{"compound": "bixbyite indium(III) oxide", "space_group": "Ia-3", "system": "Tc_In center, charge +2, spin 1, on the In site with 6 O at a mean 2.19 Å, about C2 symmetry, nucleus: In with 6 O at 2.10 to 2.37 Å, 3.41 Å from the atom with the most spin, mean of 2 alike", "method": "PBEsol on HSE06 geometries", "remark": "the isotropic part lacks core polarization", "isotropic ¹¹⁵In hyperfine coupling a [MHz]": 27.5, "axial ¹¹⁵In hyperfine coupling b (A∥ = a + 2b) [MHz]": 1.43}